Simulation summary

Formula & Symmetry & System & observed & Theory & Result \\
\hline
Se & P3121 & at 4.5 GPa & Se (β, P21/c) at ambient pressure: density = 4.8 g/cm³ & DFT-PBE & ρ 5.730 g/cm3; average distance from each atom to its closest neighbor 2.456 Å; d$_{min}$(Se–any atom) 2.456 Å \\
LaAgCoGe2 & I-4m2 & - & - & DFT-PBEsol & ρ 8.098 g/cm3; average distance from each atom to its closest neighbor 2.643 Å; unit cell dimension a 4.217 Å; c 10.40 Å; average distance from the Ag site to its 4 nearest neighbors 2.494 Å \\
monoclinic Ge$_3$N$_8$Sn$_3$ & Pm, No. 6 & - & - & DFT-PBEsol & ρ 5.730 g/cm3; average distance from each atom to its closest neighbor 1.895 Å; unit cell dimension a 8.268 Å; b 3.241 Å; c 8.449 Å; lattice angle β of the conventional cell 118.6 deg \\
tetragonal O$_6$ReW & P4/mbm, No. 127 & - & - & DFT-PBEsol & ρ 7.173 g/cm3; average distance from each atom to its closest neighbor 1.888 Å; unit cell dimension a 5.335 Å; c 7.582 Å; average distance from the Re site to its 6 nearest neighbors 1.883 Å \\
fluorite-type CoSi2 & Fm-3m & -1.5% biaxial strain in the (001) plane & unstrained CoSi2 (cubic, Fm-3m): density = 4.95 g/cm³ & DFT-PBE & ρ 5.019 g/cm3; average distance from each atom to its closest neighbor 2.313 Å; d$_{min}$(Si–first shell) 2.313 Å; distance from silicon to the furthest atom in its first coordination sphere 2.313 Å; out-of-plane strain normal to (001) 2.063 % \\
Au & Im-3m & - & Au (native gold, Fm-3m): density = 19.3 g/cm³ & DFT-PBE & ρ 17.95 g/cm3; average distance from each atom to its closest neighbor 2.871 Å; unit cell dimension a 3.316 Å; d$_{min}$(Au–any atom) 2.871 Å \\
GaAlO3 & R3c & - & - & DFT-PBE & ρ 5.120 g/cm3; average distance from each atom to its closest neighbor 1.901 Å; unit cell dimension a 4.937 Å; c 13.34 Å; average distance from the Ga site to its 6 nearest neighbors 2.028 Å \\
trigonal Al$_2$GaSb$_3$ & P3m1, No. 156 & - & - & DFT-PBEsol & ρ 4.683 g/cm3; average distance from each atom to its closest neighbor 2.654 Å; unit cell dimension a 4.341 Å; c 10.62 Å; average distance from the Sb site to its 4 nearest neighbors 2.658 Å \\